compound & space group & case & method & result \\
\hline
pseudowollastonite-type SrSiO₃ & - & barium at the strontium position (site 1 of 2), substituted fraction x = 1/6 & GW (G0W0 from r2SCAN) & calculated largest spacing between adjacent energy levels near the Fermi level 7.180 eV; calculated E_LUMO − E_HOMO 7.180 eV \\
Sc2Ir6B & Fm-3m & Y substituting for Sc, 1 in 8 & N12 & ΔE_sub 0.50 eV \\
tetragonal InAgS₂ & - & tantalum at the silver position, substituted fraction x = 1/10 & MACE-MPA-0 (machine-learned potential) & ΔE_sub 1.20 eV \\
In₄Pd₃NiSr₄ & Pm & - & SevenNet-l3i5 (machine-learned potential) & mean atomic volume 25.2 A^3/atom \\
GaAu₂MgBa & I4̄m2 & - & DFT-r2SCAN & E_form -0.65 eV per atom \\
Pd₃Ni₂CoFe₄Mn₂ & Pmm2 & - & DFT-HSE06 & density of electronic states g(E) within roughly 0.4 eV on either side of the Fermi level 0.297 states/eV per atom; spin polarisation near the Fermi level -35.34 %; highest spin moment of any atom 4.080 μB \\
Pt₄SnSe₁₀ & P3̄m1 & gallium at the tin position, substituted fraction x = 1/4 & optPBE-vdW & density of electronic states g(E) within roughly 0.4 eV on either side of the Fermi level 0.216 states/eV per atom \\
ZnZr₃O & Cmcm & - & HSE03 & density of electronic states g(E) within roughly 0.2 eV on either side of the Fermi level 0.511 states/eV per atom \\